Computed values

GaSb (space group F-43m), Be on Ga's site at the Ga core of the 90° Shockley partial, Burgers vector 1/6⟨112⟩, line along ⟨110⟩, glide plane (111), core structure: glide set, with the double-period reconstruction, one defect per 17.3 Å of line
functional: DFT (r2SCAN)
shortest interatomic distance from Be in the bulk crystal (charge state -1): 2.48 Å
Löwdin atomic charge on Be in the bulk (q = -1): 1.29 e